Simulation summary

| Compound | Symmetry | Case | Theory | Remark | Result |
|---|---|---|---|---|---|
| monoclinic hafnium oxide | P21/c, monoclinic | interstitial Ag atom, charge 0, spin 1/2, about C1 symmetry, nucleus: O with 4 Hf at 2.11 to 2.32 Å, 2.9 Å from the atom with the most spin | HSE06 | this charge is never the stable one | isotropic ¹⁷O hyperfine coupling a -14.0 MHz; axial ¹⁷O hyperfine coupling b (A∥ = a + 2b) -7.17 MHz; quadrupole coupling eQVzz/h of ¹⁷O 0.52 MHz; field-gradient asymmetry η 0.38; net spin on the atom (in its Voronoi cell) 0.066 electrons; net s spin on the atom (in its PAW sphere) 0.002 electrons |
| alpha-Al2O3 | R-3c | Ga on Al's site next to a vacancy of O, charge +1, spin 1/2, about C1 symmetry, nucleus: O with 3 Al at 1.84 to 1.97 Å and 1 Ga at 1.90 Å, 1.9 Å from the atom with the most spin | DD-PBE0 on HSE06 geometries | this charge is never the stable one | isotropic ¹⁷O hyperfine coupling a -19.8 MHz; axial ¹⁷O hyperfine coupling b (A∥ = a + 2b) -5.34 MHz; quadrupole coupling eQVzz/h of ¹⁷O 2.94 MHz; net spin on the atom (in its Voronoi cell) 0.031 electrons |